[r²SCAN+rVV10] Zn2(OH)3Cl [Pnma]: computed energy gap = 3.39 eV
[r²SCAN+U] Ag2V2O7 [C2/c, No. 15]: computed energy gap = 0.55 eV
[DD-RSH-CAM with spin-orbit coupling] wurtzite-derived CdGeN2: computed energy gap = 2.49 eV
[PBE0] Al2Mo2O8(AsO4) [C2/c]: computed energy gap = 1.47 eV